Computed values

We ran optB88-vdW on V substituting for As in Cu3AsS4 (P-43m) (1 in 4) (remark: doubtful: it includes the strain energy of another functional's geometry) and found that its ΔE_sub is -2.50 eV. We ran DFT-HSE06 on an Ag atom occupying an In lattice site (8-fold site) in In10Sn4Bi (I4/m, No. 87) (site fraction 1/20) and found that its ΔE_sub is -0.04 eV. We ran MACE-MPA-0 (machine-learned potential) on a Re atom occupying a W lattice site in HfWSi (Pnma, No. 62) (site fraction 1/8) and found that its ΔE_sub is -0.23 eV. When a Ni atom occupying a Mn lattice site in VCr2Mn (I4/mmm, No. 139) (site fraction 1/8) is calculated with DFT-PBEsol, the ΔE_sub is 0.81 eV. When an As atom occupying a Ge lattice site (5-fold site) in ThIr2Ge2 (Cmme, No. 67) (site fraction 1/12) is calculated with DFT-HSE06, the ΔE_sub is -0.10 eV. We ran DFT-PBEsol on a Mn atom occupying a Ni lattice site in Fe2Ir9Ni (P4/mmm, No. 123) (site fraction 1/4) (remark: doubtful) and found that its ΔE_sub is -1.38 eV. When a Ti atom occupying a vanadium lattice site in m-LaVO4 (site fraction 1/4) is calculated with DFT-r2SCAN (remark: doubtful: two programs disagree under PBEsol), the ΔE_sub is 1.43 eV. When a Li atom occupying a Nb lattice site in Nb3S4 (P63/m, No. 176) (site fraction 1/12) is calculated with DFT (LDA) (remark: doubtful: it includes the strain energy of another functional's geometry), the ΔE_sub is 0.61 eV.